Simulation summary

| formula | system | functional | remark | log₁₀ of the equilibrium fractional surface coverage of the undissociated molecule at 400 °C, reactions excluded |
|---|---|---|---|---|
| a-SiO2 with an OH site density of 4.1 sites/nm² | MoOCl4 adsorbed on a full inhibitor layer of trimethoxy(propyl)silane (bound by Si(nPr)(OMe)3 + H* → SiC5H13O2* + CH4O; 2.8 per nm²), less one molecule per cell,, cell footprint 1.45 nm², gas pressure set to 10 Pa | transition-state theory on r2SCAN+rVV10 | not checked against measurements; one patch of a glass that a learned potential made; the slab has a lower form; with estimated vibrations | -5.7 |